Calculated properties

Calculations on a (101)-oriented surface of gadolinium iron boride (GdFe$_2$B$_2$) (#139) (6.7 Å film) with HSEsol yield a net magnetic moment μ of 2.2 μ_B/atom.
Calculations on a (11-20)-oriented surface of IrBaSbO$_6$ (#149) (10.6 Å film) with vdW-DF-cx yield a net magnetic moment μ of 0.1 μ_B/atom.
With LDA, we obtain for a (10-10)-oriented surface of Ti-Ni-Al compound Ti$_2$NiAl$_3$ (#194) (13.2 Å film) a net magnetic moment μ of 0.0 μ_B/atom.
Calculations on a (110)-oriented surface of francium rubidium manganese fluoride (FrRbMnF$_6$) (#216) (12.5 Å film) with HISS yield a net magnetic moment μ of 0.3 μ_B/atom.
With PBEsol+SOC, we obtain for a (10-11)-oriented surface of hexagonal close-packed Ni (3.7 Å film) a net magnetic moment μ of 0.7 μ_B/atom.
Calculations on the (100) surface of Fe2NiGa (I4/mmm) (6.9 Å film) with LDA yield a net magnetic moment μ of 1.3 μ_B/atom.
With PBEsol+SOC, we obtain for FePd2Cu (I4/mmm) a net magnetic moment μ of 0.9 μ_B/atom.
Calculations on the Fe-Pt-Pd compound FePt$_4$Pd$_4$ (#139) with r²SCAN yield a net magnetic moment μ of 0.7 μ_B/atom.
With HSEsol, we obtain for a 2D sheet of ReNb3Se8 (Cm, #8) (1 layer) a net magnetic moment μ of 0.2 μ_B/atom.
With GGA-PBEsol, we obtain for MnFe2Ni2 (R-3m) a net magnetic moment μ of 1.5 μ_B/atom.
With HISS, we obtain for the (11-20) surface of InMnVF6 (P312) (5.5 Å film) a net magnetic moment μ of 0.8 μ_B/atom.
With LDA, we obtain for a (110)-oriented surface of L21 AlCo$_2$Mn (9.9 Å film) a net magnetic moment μ of 1.0 μ_B/atom.
Calculations on the (10-11) surface of NaMnCl3 (R-3) (5.4 Å film) with GGA-PBEsol yield a net magnetic moment μ of 1.0 μ_B/atom.
Calculations on a (001) surface slab of Co-Pt-Ni compound Co$_3$PtNi$_2$ (about 10 Å thick, with Fe for the outermost Co) with r²SCAN yield a net magnetic moment μ of 1.4 μ_B/atom.
Calculations on a (11-20)-oriented surface of Fe-Ir-Pd compound FeIr$_2$Pd (#160) (4.0 Å film) with HSE06 yield a net magnetic moment μ of 1.0 μ_B/atom.
With LDA, we obtain for lithium manganese zirconium sulfide (LiMnZrS$_4$) (#74) a net magnetic moment μ of 0.6 μ_B/atom.